elemental silicon-I, Zn–Cu defect pair (Zn<sub>Si</sub>–Cu<sub>i</sub>), charge 0, spin 1/2, about Cs symmetry, nucleus: Cu with 1 Zn at 2.32 Å and 7 Si at 2.52 to 2.89 Å, part of the defect, 2.53 Å from the atom with the most spin / HSE06 (remark: transition-metal guests' couplings missed their lab check; much of the isotropic part may be the PAW potential's error; the orbital term is left out, and may be large) / principal ⁶³Cu hyperfine value (smallest in size): -59.7 MHz / principal ⁶³Cu hyperfine value (middle in size): -83.1 MHz / principal ⁶³Cu hyperfine value (largest in size): -143 MHz / core-polarization part of the isotropic ⁶³Cu hyperfine coupling: -11.6 MHz
interstitial Cl in an amorphous SiO<sub>2</sub> stack with Mo(110) electrodes on both sides and 1.8 extra O per nm², 1.9 Å from the terminating plane of the electrode at interface 1, density per area 8.9×10¹³ cm⁻² / LAK (remark: one site in one model) / number of Bader electrons that the electrode gains from the defect: -0.58 / Bader charge of the Cl atom: -0.65 e
the reaction Mo(CH3)Cp2Cl* + H* → MoCp2Cl* + CH4* on Mo(110) / optB88-vdW//rev-vdW-DF2 (remark: this method puts whole depositions too far uphill) / reaction energy (each species adsorbed separately): 0.32 eV
rutile cell of 8 TiO<sub>2</sub> formula units with 2 Ti replaced with Al and 1 O atom removed, lowest arrangement found, (110) film strained 50% of the way to the lattice of IrO2, space group Cm / r²SCAN+rVV10 (remark: not checked against measurements) / share of O in the valence band edge: 0.98 / share of Ti in the conduction band edge: 0.91 / share of O in the conduction band edge: 0.09
Ti2N (P42/mnm), Ta on Ti's site / r2SCAN (remark: not checked against measurements) / solution energy (against bulk Ta and bulk Ti): 0.70 eV
Cl substituting for S beside an empty S site in the other S sublayer of an unsupported 2H-WS<sub>2</sub> monolayer / HSE06 (remark: not checked against measurements) / binding energy (positive if they attract) (between neutral defects): 0.65 eV
(-111) twinning interface in monoclinic HfO<sub>2</sub> / r2SCAN (remark: not checked against measurements) / work of separation: 1.58 J/m²
vacancy of Se beside a vacancy of Se across the layer in free-standing monolayer GeSe (puckered) / rev-vdW-DF2 (remark: the same atoms are lower as another defect; such values missed their lab check) / transition level above valence band (0/-1): 1.10 eV / transition level below conduction band (0/-1): 0.09 eV / transition level relative to the vacuum level (0/-1): -3.61 eV